DFT results

crystal & space group & system & method & result \\
\hline
Pd2GeSi & P4mm & - & PET-MAD-S 1.6 (machine-learned potential) & lowest optical phonon at the zone centre (negative if imaginary) 86.19 cm⁻¹ \\
SrBiS2Cl & No. 12 & - & WC & mean electron effective mass 0.34 m_e \\
Ta3FeRh2 & No. 123 & using the Hf3FeRh2 cell parameters & DFT (PBEsol) & net magnetic moment 0.20 μB/atom \\
Ba2IrZnN & No. 123 & uniaxial [110] strain of +2%, laterally clamped & DFT (r2SCAN) & density of states within about 0.2 eV of the Fermi level 0.459 states/eV per atom; energy relative to the unstrained cell 2.131 meV/atom; uniaxial stress, positive in tension 1.297 GPa \\